Calculated properties

We ran HSE06 on r2SCAN+rVV10 geometries on Al-doped antipolar orthorhombic Pbca ZrO2 with 6.25% Al on the cation sites and 1.56% charge-compensating O vacancies on the O sites (film constrained in plane to the (001) net of the polar phase, biaxially strained by -3%, own lowest-energy orientation, alloy modeled by one Zr30Al2O63 SQS) (remark: not checked against measurements) and found that its theoretical bandgap energy (counting any defect levels) is 5.20 eV.

When tetragonal P42/nmc HfO2 with Y and Nb substituting 6.25% and 6.25% of the cations, respectively (zero pressure, one Hf28Y2Nb2O64 SQS) is calculated with HSE06 (remark: not checked against measurements; the tetragonal cell is distorted, and is tetragonal only on average), the theoretical bandgap energy (counting any defect levels) is 5.04 eV.

We ran HSE06 on 6.25% Ce-substituted polar orthorhombic ZrO2 (Pca21) with layer-by-layer dopant filling of adjacent cation planes normal to b (no applied stress or strain, modeled with a Zr30Ce2O64 cell) (remark: not checked against measurements) and found that its theoretical bandgap energy (counting any defect levels) is 4.12 eV.

We ran HSE06 on r2SCAN+rVV10 geometries on Be-substituted polar orthorhombic HfO2 with Be on 9.38% of cation sites and 4.69% of the O sites vacant to compensate it (σ = 0, Hf29Be3O61 SQS (one configuration), homogeneous P reversal through Pbcm, O anions traversing the metal planes) (remark: the polar phase is strongly distorted; a more distorted form of the stress-free polar phase is lower; includes an atom's hop to another site) and found that its theoretical bandgap energy (at the transition state) is 5.11 eV.